DFT results

Formula & Space group & Case & Method & Remark & Result \\
\hline
Sc$_{3}$S$_{4}$ & No. 2 & Te incorporated on the S sublattice (5-fold site), on 1 of 16 sublattice sites & r²SCAN & - & length of lattice vector a 3.721 Å; length of lattice vector b 6.479 Å; c-axis length 6.430 Å; average distance from the impurity site to the 5 nearest atoms 2.842 Å; per-atom volume change ΔV/V$_{0}$ 2.883 % \\
Ga$_{6}$PAs$_{2}$Sb$_{3}$ & No. 8 & neutral P-on-Ga antisite defect (next to 2 As and 2 Sb), 36-atom host supercell, chemical potentials taken from the elemental phases & GAM & doubtful: it includes the strain energy of another functional's geometry & E$_{form}$ 2.1 eV \\
BiSbSTe$_{2}$ & - & two-dimensional structure & HSEsol & - & conduction band minimum below the vacuum level 4.5 eV \\
AlIn$_{5}$Ga$_{6}$O$_{18}$ & No. 1 & - & r²SCAN & - & electron effective mass 0.35 m0 \\
Ca$_{5}$Pd$_{2}$ & No. 15 & - & r²SCAN & - & atomic volume 30 A^3/atom \\
α-Sn & Fd-3m & - & r2SCAN+D3(BJ) & - & density of states N(E) averaged over approximately E$_{F}$ ± 0.4 eV 0.056 states/eV per atom \\
Cs$_{2}$TlCl$_{5}$ & No. 107 & neutral Cs vacancy, 32-atom supercell & BEEF-vdW & - & total spin magnetic moment of the cell 0.999 μB; maximum local spin moment 0.057 μB \\
LaIrSbO$_{6}$ & No. 149 & (11$\bar{2}$0) face, 5.3 Å thick film & MACE-MPA-0 (machine-learned potential) & - & surface energy per unit area 1.0 J/m2 \\
Ga2B3P5 & Cm & - & GGA-PBEsol & - & atomic volume 15 A^3/atom \\
Sc$_{3}$Hf$_{2}$Sb$_{3}$ & No. 193 & Bi incorporated on the Sb sublattice, on 1 of 12 sublattice sites & HSE & - & density of states N(E) averaged over approximately E$_{F}$ ± 0.4 eV 0.429 states/eV per atom \\
Mg2Zn5O7 & Immm & - & SevenNet-l3i5 (machine-learned potential) & - & B$_{0}$ 166 GPa \\
Ti$_{3}$TaGe$_{2}$Si$_{6}$ & No. 21 & - & HISS & - & density of states N(E) averaged over approximately E$_{F}$ ± 0.4 eV 0.201 states/eV per atom \\
SrAg$_{2}$GaS$_{4}$ & No. 121 & (100) face, 13.5 Å thick film & HSE & doubtful: it includes the strain energy of another functional's geometry & surface energy per unit area 0.4 J/m2 \\
Hf$_{2}$Pt$_{2}$AlSb & No. 122 & - & HSE & - & computed bandgap 1.4 eV \\
Hf3GeO8 & P2/m & neutral Hf vacancy (site 1 of 2), 24-atom cell, from the pure elements & MACE-MPA-0+D3(BJ) (machine-learned potential) & - & E$_{form}$ 16.5 eV \\
In$_{4}$Ga$_{3}$P$_{3}$As$_{4}$ & No. 8 & neutral Ga-on-As antisite defect (site 1 of 4), 42-atom supercell & r²SCAN & - & average displacement of first-nearest-neighbor atoms away from the defect site -0.026 Å; maximum host-atom displacement 0.082 Å \\